First-principles data

dissociation of adsorbed cyclo[C(CHCH)CHCHCHCH] into cyclo[C(CHC)CHCHCHCH]* and H* on Ru(10-11) was studied in harmonic transition-state theory on r²SCAN+rVV10//rev-vdW-DF2 (remark: the same calculation in rev-vdW-DF2 missed its lab check on barriers), where its log10 of the forward rate constant in s⁻¹ (200 °C) equals 10.1, its log10 of the forward rate constant in s⁻¹ (300 °C) equals 10.6, its log10 of the forward rate constant in s⁻¹ (400 °C) equals 11.0 and its log10 of the backward rate constant in s⁻¹ (300 °C, per site at unit coverages) equals 5.6.